Computed values

monoclinic ordered Mo$_{0.25}$W$_{0.75}$S$_{1.5}$Se$_{0.5}$ (Cm, no. 8), +1.6% [001] uniaxial strain / DFT-r2SCAN (remark: doubtful) / mean electron effective mass: 0.54 electron masses
tetragonal LaYAl$_{2}$O$_{6}$ (lanthanum yttrium aluminum oxide) (I-42m, no. 121), -4.5% strain along the [001] axis, no transverse cell relaxation / DFT-r2SCAN / mean electron effective mass: 0.60 electron masses
spinel Ga$_{2}$MgO$_{4}$ / DFT (LDA) / mean electron effective mass: 0.29 electron masses
ordered MoSe$_{0.5}$S$_{1.5}$, free-standing 2D crystal, uniaxial Δa/a$_{0}$ = -1.2%, with a the shortest lattice vector / DFT (LDA) (remark: doubtful) / mean electron effective mass: 0.60 electron masses
cubic K$_{2}$Te (potassium telluride) (Fm-3m, no. 225) / DFT-PBEsol / mean electron effective mass: 0.29 electron masses
trigonal Lu$_{2}$YSc$_{3}$O$_{9}$ (lutetium yttrium scandium oxide) (P3m1, no. 156), (0001) in-plane biaxial strain of +3% / AM05 / mean electron effective mass: 1.57 electron masses
rhombohedral CdCl$_{2}$ (cadmium chloride) (R-3m, no. 166) / DFT (LDA) / mean electron effective mass: 0.35 electron masses
monoclinic ordered AlP$_{0.875}$As$_{0.125}$ (Cm, no. 8), biaxially strained by +2% in the (010) plane, cell otherwise fixed / DFT-PBEsol (remark: doubtful) / mean electron effective mass: 0.20 electron masses
cubic Sc$_{2}$Sn$_{2}$O$_{7}$ (scandium tin oxide) (Fd-3m, no. 227) / DFT-r2SCAN / mean electron effective mass: 0.42 electron masses
monoclinic TaNbO$_{5}$ (tantalum niobium oxide) (P2/m, no. 10), biaxially strained by -1.5% in the (010) plane, cell otherwise fixed / DFT-PBEsol (remark: doubtful) / mean electron effective mass: 0.61 electron masses
trigonal ordered In$_{0.125}$Ga$_{0.875}$Se$_{0.875}$S$_{0.125}$ (P3m1, no. 156), sheared by +0.75% between the [1-100] and [0001] axes / r2SCAN+D3(BJ) / mean electron effective mass: 0.16 electron masses
ZrSn$_{3}$S$_{8}$ (zirconium tin sulfide), free-standing 2D crystal / WC / mean electron effective mass: 0.34 electron masses
triclinic ordered In$_{4}$Ge$_{0.5}$Si$_{0.5}$O$_{8}$ (P-1, no. 2), at a pressure of 6 GPa / DFT-PBE / mean electron effective mass: 0.21 electron masses
PI3 (R-3) / PBEsol+D3(BJ) (remark: doubtful) / mean electron effective mass: 1.42 electron masses
tetragonal ordered Ba$_{0.5}$Ca$_{0.5}$TiO$_{3}$ (P4/mmm, no. 123), +1% strain along the [110] axis, no transverse cell relaxation / DFT-r2SCAN / mean electron effective mass: 0.63 electron masses
tetragonal ordered PbTi$_{0.5}$Zr$_{0.5}$O$_{3}$ (P4/mmm, no. 123) / DFT-PBE (remark: doubtful) / mean electron effective mass: 0.81 electron masses